1. GdMg7 [Cmcm]: GGA-PBE mass per unit volume 2.79 g/cc, energy above the lowest-energy combination of other phases 5 meV per atom, cohesion energy 1.81 eV/atom, DOS(EF) 0.59 per eV per atom
2. EuRe2 [Fd-3m]: r²SCAN mass per unit volume 15.27 g/cc, energy above the lowest-energy combination of other phases 211 meV per atom, cohesion energy 5.54 eV/atom, DOS(EF) 0.82 per eV per atom
3. CrNiSb2 [P-3m1]: r²SCAN mass per unit volume 7.65 g/cc, energy above the lowest-energy combination of other phases 44 meV per atom, cohesion energy 3.46 eV/atom, DOS(EF) 0.45 per eV per atom
4. W2Ir6B [P-3m1]: r²SCAN mass per unit volume 20.34 g/cc, energy above the lowest-energy combination of other phases 251 meV per atom, cohesion energy 7.32 eV/atom, DOS(EF) 1.02 per eV per atom
5. Na2Cd3Mo3F18 [C2]: r2SCAN+U mass per unit volume 4.23 g/cc, energy above the lowest-energy combination of other phases 85 meV per atom
6. K3NiO2(O2) [P-1]: r2SCAN+U mass per unit volume 2.97 g/cc
7. BeH(BH4) [I212121]: GGA-PBE mass per unit volume 0.67 g/cc, cohesion energy 3.13 eV/atom
8. Ba2CrRuO6 [P-6m2]: r²SCAN mass per unit volume 6.51 g/cc, energy above the lowest-energy combination of other phases 15 meV per atom, cohesion energy 5.49 eV/atom
9. TiRe3B2 [Fmm2]: r²SCAN mass per unit volume 15.06 g/cc, energy above the lowest-energy combination of other phases 85 meV per atom, cohesion energy 7.09 eV/atom, DOS(EF) 0.62 per eV per atom
10. Tl2BiInO4 [C2/c]: r2SCAN+rVV10 mass per unit volume 8.87 g/cc, cohesion energy 3.91 eV/atom
11. Y3BC3 [Cmcm]: r²SCAN mass per unit volume 4.91 g/cc, energy above the lowest-energy combination of other phases -29 meV per atom, cohesion energy 6.50 eV/atom, DOS(EF) 0.092 per eV per atom
12. NiMnCr2O6 [R3]: GGA-PBE mass per unit volume 5.38 g/cc, energy above the lowest-energy combination of other phases 17 meV per atom, cohesion energy 5.21 eV/atom
13. Au2SiS4 [I222]: r2SCAN+rVV10 mass per unit volume 5.52 g/cc, energy above the lowest-energy combination of other phases 73 meV per atom, cohesion energy 3.83 eV/atom
14. YAsTe [P4/nmm]: r2SCAN+rVV10 mass per unit volume 6.46 g/cc, energy above the lowest-energy combination of other phases 48 meV per atom, cohesion energy 4.63 eV/atom, DOS(EF) 0.32 per eV per atom
15. C15 CaIr2: r²SCAN mass per unit volume 13.21 g/cc, energy above the lowest-energy combination of other phases 21 meV per atom, cohesion energy 5.97 eV/atom, DOS(EF) 0.61 per eV per atom
16. CsMgIrF6 [Imma]: r²SCAN mass per unit volume 5.49 g/cc, energy above the lowest-energy combination of other phases 26 meV per atom, cohesion energy 4.35 eV/atom
17. V4C3 [Pm-3m]: r²SCAN mass per unit volume 5.76 g/cc, energy above the lowest-energy combination of other phases 207 meV per atom, cohesion energy 6.37 eV/atom, DOS(EF) 0.63 per eV per atom
18. FeF2 [Imma]: r2SCAN+U mass per unit volume 2.79 g/cc, energy above the lowest-energy combination of other phases 173 meV per atom [experiment: FeF2 (rutile, P42/mnm): density 4.28 g/cm³]
19. Ba3In2Sn2 [P42/mnm]: r²SCAN mass per unit volume 5.28 g/cc, cohesion energy 3.19 eV/atom, DOS(EF) 0.49 per eV per atom
20. vacancy-ordered double perovskite cesium hexachlorotungstate(IV): r2SCAN+U mass per unit volume 3.90 g/cc, energy above the lowest-energy combination of other phases -70 meV per atom
21. Rb2Ba2As [R-3m]: optB86b-vdW mass per unit volume 2.80 g/cc, energy above the lowest-energy combination of other phases 62 meV per atom, DOS(EF) 0.80 per eV per atom
22. calcium imide [P21/m]: GGA-PBE mass per unit volume 2.64 g/cc, cohesion energy 3.92 eV/atom
23. SiB2O5 [C2]: GGA-PBE mass per unit volume 1.79 g/cc, cohesion energy 6.60 eV/atom
24. Li3Mn4O7 [R3]: r2SCAN+U mass per unit volume 4.54 g/cc, energy above the lowest-energy combination of other phases 38 meV per atom